Within r2SCAN, neodymium ruthenate (Fd-3m) is found to have a 5d-projected electron count per Nd site in the occupied bands of 1.2, a mean energy of the filled neodymium 5d states measured from the valence band edge of -4.56 eV, a 4d-projected electron count per Ru site in the occupied bands of 5.9, a mean energy of the filled ruthenium 4d states measured from the valence band edge of -3.50 eV, a 2p-projected electron count per O site in the occupied bands of 4.9 and a mean energy of the filled oxygen 2p states measured from the valence band edge of -4.13 eV.
ruthenium monoboride (Immm) was studied in r2SCAN, where its 4d-projected electron count per Ru site in the occupied bands equals 7.1, its Ru 4d-band center vs. E$_F$ (occupied states) equals -3.61 eV, its 2p-projected electron count per B site in the occupied bands equals 2.3 and its B 2p-band center vs. E$_F$ (occupied states) equals -5.14 eV.
Within r2SCAN, Mg$_2$CrRh$_3$ (Cmmm) is found to have a 3d-projected electron count per Cr site in the occupied bands of 4.8, a Cr 3d-band center vs. E$_F$ (occupied states) of -2.16 eV, a 4d-projected electron count per Rh site in the occupied bands of 8.6 and a Rh 4d-band center vs. E$_F$ (occupied states) of -2.41 eV.
CeNi$_9$Ge$_4$ (I4/mcm) was studied in r2SCAN, where its 4s-projected electron count per Ge site in the occupied bands equals 1.4, its Ge 4s-band center vs. E$_F$ (occupied states) equals -9.72 eV, its 4p-projected electron count per Ge site in the occupied bands equals 3.1 and its Ge 4p-band center vs. E$_F$ (occupied states) equals -4.39 eV.
Within r2SCAN+rVV10, K$_3$PuSb$_2$Se$_6$ (C2/m) is found to have a 3p-projected electron count per K site in the occupied bands of 6.0, a mean energy of the filled potassium 3p states measured from the valence band edge of -14.10 eV, a 6d-projected electron count per Pu site in the occupied bands of 2.0, a 5f-projected electron count per Pu site in the occupied bands of 5.3, a mean energy of the filled plutonium 5f states measured from the valence band edge of -0.55 eV and a 5s-projected electron count per Sb site in the occupied bands of 2.0.
Pd$_8$B$_2$As (C2/m) was studied in r2SCAN, where its 4p-projected electron count per As site in the occupied bands equals 3.5 and its As 4p-band center vs. E$_F$ (occupied states) equals -4.76 eV.
La$_6$PtTe$_2$ (P-62m) was studied in r2SCAN+rVV10, where its 5d-projected electron count per La site in the occupied bands equals 2.3, its La 5d-band center vs. E$_F$ (occupied states) equals -1.75 eV, its 4f-projected electron count per La site in the occupied bands equals 0.1, its La 4f-band center vs. E$_F$ (occupied states) equals -1.60 eV, its 5d-projected electron count per Pt site in the occupied bands equals 8.8 and its Pt 5d-band center vs. E$_F$ (occupied states) equals -3.62 eV.
Within r2SCAN, Y$_3$PdPtAgIn$_3$ (P-6) is found to have a 4d-projected electron count per Y site in the occupied bands of 2.0, an Y 4d-band center vs. E$_F$ (occupied states) of -2.35 eV, a 4d-projected electron count per Pd site in the occupied bands of 9.3, a Pd 4d-band center vs. E$_F$ (occupied states) of -3.19 eV, a 5d-projected electron count per Pt site in the occupied bands of 9.0 and a Pt 5d-band center vs. E$_F$ (occupied states) of -3.43 eV.
La$_3$TiN$_4$ (Pmn2$_1$) was studied in r2SCAN, where its 2p-projected electron count per N site in the occupied bands equals 4.0 and its N 2p-band center vs. E$_F$ (occupied states) equals -3.60 eV.
K$_3$Mn$_2$Cl$_2$F$_5$ (I4/mmm) was studied in r2SCAN+U, where its 2p-projected electron count per F site in the occupied bands equals 5.8 and its mean energy of the filled fluorine 2p states measured from the valence band edge equals -3.93 eV.
monoclinic KPuCl5 (C2/c, no. 15) was studied in r2SCAN+U, where its 3p-projected electron count per K site in the occupied bands equals 6.0, its mean energy of the filled potassium 3p states measured from the valence band edge equals -11.54 eV, its 6d-projected electron count per Pu site in the occupied bands equals 2.2, its 5f-projected electron count per Pu site in the occupied bands equals 4.8, its mean energy of the filled plutonium 5f states measured from the valence band edge equals -1.64 eV and its 3p-projected electron count per Cl site in the occupied bands equals 5.4.
Within r2SCAN+U, PbFe$_2$PaO$_8$ (I-4m2) is found to have a 6d-projected electron count per Pa site in the occupied bands of 1.5, a Pa 6d-band center vs. E$_F$ (occupied states) of -3.51 eV, a 5f-projected electron count per Pa site in the occupied bands of 1.4, a Pa 5f-band center vs. E$_F$ (occupied states) of -2.25 eV, a 2p-projected electron count per O site in the occupied bands of 4.8 and an O 2p-band center vs. E$_F$ (occupied states) of -2.43 eV.
Nb$_6$VPt (Pm-3) was studied in r2SCAN, where its 4d-projected electron count per Nb site in the occupied bands equals 4.3, its Nb 4d-band center vs. E$_F$ (occupied states) equals -1.98 eV, its 3d-projected electron count per V site in the occupied bands equals 3.7, its V 3d-band center vs. E$_F$ (occupied states) equals -1.34 eV, its 5d-projected electron count per Pt site in the occupied bands equals 8.7 and its Pt 5d-band center vs. E$_F$ (occupied states) equals -4.34 eV.
Ti$_2$CrMn$_5$B$_2$ (P4/mbm) was studied in r2SCAN, where its 3d-projected electron count per Ti site in the occupied bands equals 2.9, its Ti 3d-band center vs. E$_F$ (occupied states) equals -2.07 eV, its 3d-projected electron count per Cr site in the occupied bands equals 5.1, its Cr 3d-band center vs. E$_F$ (occupied states) equals -2.79 eV, its 3d-projected electron count per Mn site in the occupied bands equals 5.8 and its Mn 3d-band center vs. E$_F$ (occupied states) equals -2.52 eV.
CsFePO$_4$·6H$_2$O (Imm2) was studied in r2SCAN+U, where its 5p-projected electron count per Cs site in the occupied bands equals 6.0, its mean energy of the filled cesium 5p states measured from the valence band edge equals -8.44 eV, its 3d-projected electron count per Fe site in the occupied bands equals 6.2, its mean energy of the filled iron 3d states measured from the valence band edge equals -3.19 eV, its 1s-projected electron count per H site in the occupied bands equals 0.4 and its mean energy of the filled hydrogen 1s states measured from the valence band edge equals -8.98 eV.
TiNiPd3 (C2/m) was studied in r2SCAN, where its 3d-projected electron count per Ti site in the occupied bands equals 2.7, its Ti 3d-band center vs. E$_F$ (occupied states) equals -2.52 eV, its 3d-projected electron count per Ni site in the occupied bands equals 8.9, its Ni 3d-band center vs. E$_F$ (occupied states) equals -1.58 eV, its 4d-projected electron count per Pd site in the occupied bands equals 9.3 and its Pd 4d-band center vs. E$_F$ (occupied states) equals -3.20 eV.
Within r2SCAN, C1b MnPtSb is found to have a 3d-projected electron count per Mn site in the occupied bands of 5.5, a Mn 3d-band center vs. E$_F$ (occupied states) of -3.11 eV, a 5d-projected electron count per Pt site in the occupied bands of 9.1, a Pt 5d-band center vs. E$_F$ (occupied states) of -3.97 eV, a 5s-projected electron count per Sb site in the occupied bands of 1.7 and a Sb 5s-band center vs. E$_F$ (occupied states) of -10.05 eV.
Within r2SCAN, Pb$_2$Hg$_4$O(NO$_3$)$_6$ (Fd-3m) is found to have a 2p-projected electron count per N site in the occupied bands of 1.8, a mean energy of the filled nitrogen 2p states measured from the valence band edge of -7.35 eV, a 2p-projected electron count per O site in the occupied bands of 4.5 and a mean energy of the filled oxygen 2p states measured from the valence band edge of -2.86 eV.
Hf$_5$Ti$_5$Sn$_6$ (Amm2) was studied in r2SCAN, where its 5p-projected electron count per Sn site in the occupied bands equals 3.1 and its Sn 5p-band center vs. E$_F$ (occupied states) equals -3.11 eV.
CuHfZrS$_4$ (Imma) was studied in r2SCAN, where its 3d-projected electron count per Cu site in the occupied bands equals 9.7, its Cu 3d-band center vs. E$_F$ (occupied states) equals -2.76 eV, its 5d-projected electron count per Hf site in the occupied bands equals 2.7, its 4d-projected electron count per Zr site in the occupied bands equals 2.8, its 3p-projected electron count per S site in the occupied bands equals 4.7 and its S 3p-band center vs. E$_F$ (occupied states) equals -4.61 eV.
C$_{10}$H$_4$Br$_4$N$_2$ (Cc) was studied in r2SCAN+rVV10, where its 4p-projected electron count per Br site in the occupied bands equals 5.0 and its mean energy of the filled bromine 4p states measured from the valence band edge equals -1.96 eV.
Within r2SCAN, LaPdZn$_2$ (Cmcm) is found to have a 5d-projected electron count per La site in the occupied bands of 2.7, a La 5d-band center vs. E$_F$ (occupied states) of -2.40 eV, a 4f-projected electron count per La site in the occupied bands of 0.2, a La 4f-band center vs. E$_F$ (occupied states) of -1.76 eV, a 4d-projected electron count per Pd site in the occupied bands of 9.4 and a Pd 4d-band center vs. E$_F$ (occupied states) of -3.47 eV.
Sc$_4$MgRh$_2$ (R-3m) was studied in r2SCAN, where its 3d-projected electron count per Sc site in the occupied bands equals 1.8, its Sc 3d-band center vs. E$_F$ (occupied states) equals -1.84 eV, its 4d-projected electron count per Rh site in the occupied bands equals 8.5 and its Rh 4d-band center vs. E$_F$ (occupied states) equals -2.84 eV.
LaY$_2$Co$_6$ (P6/mmm) was studied in r2SCAN, where its 3d-projected electron count per Co site in the occupied bands equals 7.8 and its Co 3d-band center vs. E$_F$ (occupied states) equals -2.36 eV.
La$_2$AgIn$_2$ (C2/m) was studied in r2SCAN, where its 5d-projected electron count per La site in the occupied bands equals 2.0, its La 5d-band center vs. E$_F$ (occupied states) equals -1.60 eV, its 4f-projected electron count per La site in the occupied bands equals 0.1, its La 4f-band center vs. E$_F$ (occupied states) equals -0.97 eV, its 4d-projected electron count per Ag site in the occupied bands equals 9.7 and its Ag 4d-band center vs. E$_F$ (occupied states) equals -4.88 eV.
Sr2RhTiO6 (Fm-3m) was studied in r2SCAN, where its 4d-projected electron count per Rh site in the occupied bands equals 6.9, its Rh 4d-band center vs. E$_F$ (occupied states) equals -3.72 eV, its 3d-projected electron count per Ti site in the occupied bands equals 2.1, its Ti 3d-band center vs. E$_F$ (occupied states) equals -4.29 eV, its 2p-projected electron count per O site in the occupied bands equals 5.0 and its O 2p-band center vs. E$_F$ (occupied states) equals -3.40 eV.
Within r2SCAN, La$_6$PdIn$_3$ (P2$_1$/m) is found to have a 5d-projected electron count per La site in the occupied bands of 2.2, a La 5d-band center vs. E$_F$ (occupied states) of -1.50 eV, a 4f-projected electron count per La site in the occupied bands of 0.1, a La 4f-band center vs. E$_F$ (occupied states) of -1.11 eV, a 4d-projected electron count per Pd site in the occupied bands of 9.2 and a Pd 4d-band center vs. E$_F$ (occupied states) of -3.23 eV.
Within r2SCAN, SrHf$_3$N$_4$ (P6$_3$/mmc) is found to have a 5d-projected electron count per Hf site in the occupied bands of 2.3, a Hf 5d-band center vs. E$_F$ (occupied states) of -4.72 eV, a 2p-projected electron count per N site in the occupied bands of 4.3 and a N 2p-band center vs. E$_F$ (occupied states) of -4.90 eV.
Within r2SCAN, RbKGa2F8 (I-4) is found to have a 4p-projected electron count per Ga site in the occupied bands of 0.6, a mean energy of the filled gallium 4p states measured from the valence band edge of -1.92 eV, a 2p-projected electron count per F site in the occupied bands of 5.7 and a mean energy of the filled fluorine 2p states measured from the valence band edge of -0.86 eV.
SrCaGa$_2$Si$_2$ (P6$_3$/mmc) was studied in r2SCAN, where its 4s-projected electron count per Ga site in the occupied bands equals 1.2, its Ga 4s-band center vs. E$_F$ (occupied states) equals -7.51 eV, its 4p-projected electron count per Ga site in the occupied bands equals 2.6, its Ga 4p-band center vs. E$_F$ (occupied states) equals -3.47 eV, its 3p-projected electron count per Si site in the occupied bands equals 3.3 and its Si 3p-band center vs. E$_F$ (occupied states) equals -3.08 eV.
MgHf2Ir3 (P4/mmm) was studied in r2SCAN, where its 5d-projected electron count per Hf site in the occupied bands equals 3.0, its Hf 5d-band center vs. E$_F$ (occupied states) equals -3.77 eV, its 5d-projected electron count per Ir site in the occupied bands equals 8.1 and its Ir 5d-band center vs. E$_F$ (occupied states) equals -3.34 eV.
Within r2SCAN, Ca2Rh5Ga2Ge (P4/mbm) is found to have a 4d-projected electron count per Rh site in the occupied bands of 8.5, a Rh 4d-band center vs. E$_F$ (occupied states) of -2.38 eV, a 4s-projected electron count per Ga site in the occupied bands of 1.2, a Ga 4s-band center vs. E$_F$ (occupied states) of -7.31 eV, a 4p-projected electron count per Ga site in the occupied bands of 2.3 and a Ga 4p-band center vs. E$_F$ (occupied states) of -3.36 eV.